{"formula": "trigonal Rb5Au3", "sg": "P3m1", "xc": "DFT-PBE", "DOS within ~0.2 eV of EF [states/eV per atom]": 0.538}
{"formula": "L12 ZrRh3", "sg": "Pm-3m", "xc": "PW91", "DOS within ~0.2 eV of EF [states/eV per atom]": 0.917, "⟨vF⟩ [10⁵ m/s]": 4.255}